DFT results

| Crystal | Symmetry | System | Functional | Remark | Result |
|---|---|---|---|---|---|
| bixbyite indium oxide | Ia3̄, #206 | P replacing In, C2-symmetric In site, charge +2, no free-carrier scattering, 1e20 defects/cm³ | PBEsol (partly with r²SCAN force constants) + T-matrix and Boltzmann transport | the same calculation in r2SCAN missed its lab check on dopants that give free carriers; the defect's scattering is probably a little low | κ_lat at room temperature with boundary scattering (L = 20 nm) 2.74 W/m-K; κ_lat at room temperature with boundary scattering (L = 100 nm) 3.94 W/m-K; κ_lat at room temperature with boundary scattering (L = 1000 nm) 6.12 W/m-K |
| dissociative electron ionisation of an isolated WOF molecule into WO⁺, atomic fluorine and 2 outgoing electrons | - | - | r²SCAN-D4//ωB97X-D3(BJ) | not checked against measurements | thermodynamic threshold (T = 0 K) 13.91 eV |
| a-InGaZnO₄ (cooling rate 3 K/ps) | - | O atom (bonded to 1 Ga and 3 Zn; 2.58 Å from the defect) at interstitial H (charge -1; as H on metal; nearest metals Zn at 1.8 Å, In at 2.0 Å, In at 2.4 Å, Ga at 2.7 Å and Ga at 2.7 Å) | r²SCAN | not checked against measurements; a learned potential made the glass; usually not the lowest form at this charge; without the cell's charged background, about 0.2 eV higher per unit of positive charge; with the core hole its sign may differ | initial-state O 1s core-level shift (CLS) from the mean O binding energy in the defect-free film 0.21 eV; defect-induced initial-state shift in the O 1s binding energy of the same atom -0.21 eV |
| pair of neutral Mg and Br atoms in vacuum | - | lowest electronic state found, spin-unrestricted | scalar-relativistic r²SCAN | - | excess of α over β electrons at an interatomic distance of 0.2 Å 3; excess of α over β electrons at an interatomic distance of 0.25 Å 3; excess of α over β electrons at an interatomic distance of 0.3 Å 1; excess of α over β electrons at an interatomic distance of 0.35 Å 1; excess of α over β electrons at an interatomic distance of 0.4 Å 1; excess of α over β electrons at an interatomic distance of 0.45 Å 1 |
| wurtzite GaN with Lu on 16.7% of the cation sites | - | (0001) film at -2% biaxial strain, one quasi-random Ga40Lu8N48 cell, uniform polarization reversal through the layered hexagonal structure | r²SCAN | the same calculation in r2SCAN+rVV10 missed its lab check; real films switch at far lower fields | homogeneous-switching coercive field from the path's steepest slope, forward 47.3 MV/cm; backward intrinsic coercive field (maximum-slope estimate from the switching path) 46.0 MV/cm |
| gaseous TaBr | - | name: tantalum monobromide | ωB97M-V//ωB97X-D3(BJ) | a ground state's spin is unsure; not a one-electron transition, so may not be a spectrum's first strong band | energy change on structural relaxation of the anion after vertical electron attachment -0.17 eV |
| gas-phase reaction ZrCl3(NSi2H6) → ZrCl3 + NSi2H6 | - | NSi2H6: disilylamido | ωB97M(2)//PBE0-D3(BJ) | not checked against measurements | BDE_298 458.1 kJ mol⁻¹ |
| Y₆Pt₁₃Al₄ | Im3̄m, #229 | r2SCAN structure | r²SCAN | - | ρ₀λ product (constant mean free path approximation) 29.2 ×10⁻¹⁶ Ω m² |
| aqueous cleavage of the Sc-N bond of Sc(OH)2(H2O)-NHSc(OH)2(H2O) (a cluster model of ScN) by H2O2 (keeping its O-O bond) | - | 3 further explicit waters, etchant at 1 mol/L, a path on which the metal first binds the new group | r²SCAN-D4/SMD//B3LYP-D4 | this method missed its lab check; includes the metal's uptake of water; the metal may hold too few waters; forms with a further bridge, which can be much lower, were left out | Gibbs free energy of the reactant complex relative to the separated reactants at 25 °C -54.0 kJ mol⁻¹; Gibbs free energy change at 25 °C from the separated reactants to transition state 1 (Sc-O bond-forming step) -48.8 kJ mol⁻¹; free-energy difference at 25 °C (first intermediate, with the bond intact and a non-water entering group attached to the metal, minus separated reactants) -68.3 kJ mol⁻¹; ΔG‡(TS2, H transfer) measured from the separated reactants at 25 °C -69.2 kJ mol⁻¹; second-intermediate free energy referenced to the free reactants (bond not yet broken, entering group other than water bonded to the metal, 25 °C) -82.4 kJ mol⁻¹; ΔG(isolated reactants → TS3) at 25 °C with Sc-N bond breaking and H transfer in TS3 -28.8 kJ mol⁻¹ |
| AsH₃ adsorbed on freestanding monolayer h-BN | - | coverage 0.74 per nm², intact | rev-vdW-DF2//r²SCAN+rVV10 | not checked against measurements | ΔE_ads (negative means binding) -0.19 eV |
| dissociative electron attachment to gas-phase MnBr(CO)₅ yielding Mn(CO)₅⁻ + Br | - | - | r²SCAN-D4//ωB97X-D3(BJ) | not checked against measurements; the double hybrid and the other functionals disagree | thermodynamic threshold (T = 0 K) -0.10 eV |
| amorphous In-Ga-Zn oxide (In:Ga:Zn = 2:1:3) | - | O vacancy (charge +1; the missing O was bonded to 3 In and 1 Zn; nearest metals In at 2.3 Å, In at 2.4 Å, Zn at 2.5 Å, In at 2.8 Å and Ga at 3.0 Å) | LAK on r²SCAN geometries | not checked against measurements; a learned potential made the glass; this form is never the stable one in HSE06 | standard deviation σ of the entire In, Ga and H hyperfine pattern in ESR 513.2 mT; standard deviation of the full EPR spectrum due to In, Ga and H hyperfine splittings excluding the largest-contributing nucleus 4.1 mT; spin PR (fraction of the ~160-atom supercell) 0.037 |
| 4H-silicon carbide | - | C-on-Si antisite defect adjacent to O replacing C, 4H polytype, charge 0, on the Si site with 4 C at 1.88 to 1.89 Å and the C site with 4 Si at 1.88 to 1.90 Å | r²SCAN | such values missed their lab check; the frozen core may make Si's shifts 10 to 20% too large | mean initial-state Si 2p binding energy shift of 3 atoms at 2.6 Å from the defect centre, relative to the pristine crystal 0.94 eV; mean initial-state Si 2p binding energy shift of 3 atoms at 3.7 Å from the defect centre, relative to the pristine crystal -0.30 eV |
| bare W(110) | - | reaction [CH3O3S]* + Hf(NMe2)4 → NMe2* + [CH3O3S]Hf(NMe2)3* (Hf(NMe2)4 = tetrakis(dimethylamido)hafnium) at a full inhibitor layer of methanesulfonic acid (bound by MeSO3H → CH3SO3* + ½ H2; 6.1 per nm²), less one molecule per cell,, 1.48 nm² cell | optB88-vdW//r²SCAN+rVV10 | not checked against measurements | reaction energy with the products still adsorbed, referenced to the separated reactants 0.56 eV |
| α-Al₂O₃(0001) (hydroxylated, bridging OH: 15.3 nm⁻²) | - | band of the O-H stretch of hydrogen-bonded OH bonded to two Al (one mode per cell) at the reacting site after the step O-HfCl3* + H2O → O-HfCl2(OH)* + HCl (earlier: HfCl4 binds at O-H and loses Cl as HCl), 1.4 nm² cell | r²SCAN+rVV10 | not checked against measurements; the product may have lower forms | IR band intensity per simulation cell (electric field along the surface normal) 85 km/mol |
| periclase (magnesium oxide) | - | native O interstitial, charge -2, atom: O with 4 Mg at 1.83 Å and 4 O at 2.31 Å, part of the defect | HSE06 ΔSCF on r²SCAN geometries | such values missed their lab check | O 1s binding energy shift with respect to the pristine bulk -4.32 eV |
| amorphous SiO₂ with 4.1×10¹⁴ OH/cm² | - | reaction O-H* + SiH3Me → O-SiH2Me* + H2 (SiH3Me = methylsilane), 1.45 nm² cell | rev-vdW-DF2//r²SCAN+rVV10 | r2SCAN+rVV10 missed its lab check on barriers; one patch of a glass that a learned potential made; the slab has a lower form | activation barrier relative to the adsorbed state 1.50 eV; saddle-point energy relative to the isolated reactants 1.02 eV |
| gaseous Rh(Me-amd)(C2H4)2 | - | name: (N,N'-dimethylacetamidinato)bis(ethylene)rhodium | ωB97M-V//ωB97X-D3(BJ) | - | E(cation//cation) − E(cation//neutral) -0.48 eV |
| wurtzite GaN with Mg on 16.7% of the cation sites and Si on 16.7% of the cation sites | - | (0001) film at 0% biaxial strain, one quasi-random Ga32Mg8Si8N48 cell, single domain | PBEsol | not checked against measurements | elastic constant C11 322 GPa; elastic constant C12 123 GPa; elastic constant C13 94 GPa; elastic constant C33 339 GPa; elastic constant C44 88 GPa |
| wurtzite GaN | P63mc | interstitial Pt, net spin 0 μB at charge +2 and 1 μB at charge +1 | DD-r²SCAN + one-dimensional multiphonon theory with HSE06 coupling | a lower electronic state was found; such values missed their lab check badly, and real capture can be far faster | direct nonradiative multiphonon hole capture cross section at room temperature, initial charge state +1 3.2e-17 cm² |
| In₃AlAs₄ | P4̄3m, #215 | Y replacing In, an ordered alloy, with the pure elements as reservoirs | HSE06 | a hybrid suits this metal reservoir poorly; not checked against measurements | defect formation enthalpy with the Fermi energy at midgap -1.18 eV; thermodynamically stable charge state at EF = E_VBM + Eg/2 0.00 e; defect formation energy of the 0 charge state for EF at the valence band edge -1.18 eV |
| O interstitial in amorphous In-Ga-Zn-O (In:Ga:Zn = 3:1:1) | - | charge -2, as an oxide ion, with O bonded to Ga at 1.95 Å, Ga at 1.96 Å, In at 2.07 Å, In at 2.11 Å | r²SCAN | a learned potential made the glass | highest harmonic wavenumber of the defect with the host atoms frozen 637 cm⁻¹; net Bader charge of that oxygen atom -1.29 e |
| AlN (wurtzite), Mg content 8.33% and V content 4.17% of cation sites | - | stress-free, one quasi-random Al42Mg4V2N48 cell | r²SCAN | - | static dielectric tensor component ε11 = ε22 at constant strain (3 ∥ c) 8.47; εzz (static, z ∥ c) at constant strain 10.12 |
| Mo/o-Hf₀.₅Zr₀.₅O₂/Mo stack in short circuit ((001)-oriented Pca2_1 film, (110)-oriented metal) | - | 8 cation planes thick, ordered alloy, bcc Mo strained to fit the film, abrupt single-domain model, polarization counted from cubic fluorite, with 1/2 O removed for each outermost cation at its top interface, polarized toward the top interface, at the interface that the polarization points away from | r²SCAN+rVV10 | not checked against measurements | areal density of contacts between hafnium in the film and molybdenum in the electrode 12.6 per nm²; shortest distance from a film hafnium atom to an electrode molybdenum atom 2.93 Å; average Hf–Mo contact length (Hf in the film, Mo in the electrode) 3.40 Å |
| single Ca atom on free-standing monolayer 1H-MoS₂ with a V_MoS3 vacancy complex (one Mo and three neighbouring S, cut from the upper face) | - | - | rev-vdW-DF2 on r²SCAN+rVV10 geometries | not checked against measurements; leaving the opening costs more | Ea for penetration of the sheet from above, from the landing site 1.29 eV; crossing barrier from the lower face to the upper face, with the landed adatom as initial state 1.24 eV |
| wurtzite Al₀.₇₅Sc₀.₂₅N with Mg on 2.08% of the cation sites and O on 2.08% of the anion sites | - | stress-free, one quasi-random Al35Sc12MgN47O cell | r²SCAN | the same calculation in r2SCAN+rVV10 missed its lab check | high-frequency dielectric constant perpendicular to the c axis 4.75; εzz^∞ (z ∥ c) 4.94 |
| V_O filled by one H in amorphous In-Si-O, In:Si = 5:1 | - | charge +1, with H bonded to In at 1.81 Å, In at 2.16 Å, and 2.82 Å from the nearest O | r²SCAN | a learned potential made the glass; this method's wavenumbers just missed their lab check | maximum harmonic vibrational wavenumber of H 1452 cm⁻¹; Bader charge on H -0.43 e |
| CrB-type scandium monosilicide | Cmcm, #63 | (101) top surface, current in that plane and perpendicular to [10-1], single crystal with fully diffuse surfaces | r²SCAN + a Boltzmann size-effect model | not checked against measurements; its bulk resistivity comes from a calculation that missed its lab check | thin-film resistivity at 295 K and 5 nm thickness 74.4 μΩ·cm; thin-film resistivity at 295 K and 10 nm thickness 51.4 μΩ·cm; thin-film resistivity at 295 K and 20 nm thickness 39.9 μΩ·cm |
| bare Pt(111) | - | reaction MoCp2H2 → MoH(C5H5)2* + H* (MoCp2H2 = bis(cyclopentadienyl)dihydridomolybdenum), 1.07 nm² cell, gas at 10 Pa | transition-state theory on rev-vdW-DF2//r²SCAN+rVV10 | this method missed its lab check on sticking probabilities; assumes that the H is carried off; its electronic state is in doubt; the adsorbed molecule has a nearly broken bond; with estimated vibrations | log10 of the site-normalized net reaction rate in s⁻¹ at 150 °C, with competing channels neglected 2.7; log10 of the site-normalized net reaction rate in s⁻¹ at 250 °C, with competing channels neglected 4.1; log10 of the site-normalized net reaction rate in s⁻¹ at 350 °C, with competing channels neglected 4.1; log10 of the site-normalized net reaction rate in s⁻¹ at 450 °C, with competing channels neglected 4.1 |
| the aqueous cleavage of the Si-O bond of Si(CH3)2F-OSiH3 (a cluster model of a low-k organosilicate) by H3PO4 | - | 3 further explicit waters, etchant at 1 mol/L, associative path | ωB97M-V/C-PCM//B3LYP-D4 | this method missed its lab check | ΔG‡(25 °C, largest rise from reactants or any earlier minimum) 96.0 kJ mol⁻¹; log10 of the Eyring rate constant per bond (s⁻¹) at 25 °C and 1 M etchant -4.0 |
| bare (0001) face of ruthenium | - | reaction HfCl4 → HfCl3* + Cl* at a full inhibitor layer of diethyl disulfide (bound by Et2S2 → 2 C2H5S*; 2.5 per nm²), less one molecule per cell,, 1.57 nm² cell | r²SCAN+rVV10 | not checked against measurements; from a constrained structure, not a true saddle; the inhibitors move aside, over an unknown barrier | saddle-point energy relative to the isolated reactants -2.85 eV; activation barrier relative to the adsorbed state 0.28 eV; change in transition-state energy on inhibition, inhibited minus uninhibited, most favourable site on each surface -0.03 eV |
| substitutional O at the Nb site 4.1 Å below the Si-terminated NbSi₂(101̄2) surface | - | O relaxes off the site | BEEF-vdW on rescaled rev-vdW-DF2 geometries | the same calculation in rev-vdW-DF2 missed its lab check on pure metals | substitution energy of O for Nb (O referenced to gas-phase H₂O minus H₂, Nb to solid Nb) 4.39 eV |